First-principles data

compound	symmetry	case	theory	result
MoWGe4 (molybdenum tungsten germanide)	Cmmm	at 6 GPa	SCAN+rVV10	volume 14.3 Å³ per atom
In3AlSb4	R3m	-	rMS-RPBEl	formation energy -0.12 eV per atom
Br1 Cl3 I8	P1	-2.25% biaxial strain in the (100) plane	rVV10	energy relative to the unstrained cell 2.531 meV/atom; mean in-plane stress, positive in tension -0.494 GPa
B2 CoSi	-	+2.25% shear strain between [001] and [110]	LDA	density of states within about 0.2 eV of the Fermi level 1.026 states/eV per atom; mean Fermi velocity 2.541 10⁵ m/s; spin polarisation near the Fermi level -23.10 %; largest spin moment on one atom 0.162 μB; energy relative to the unstrained cell 1.299 meV/atom; shear stress 1.877 GPa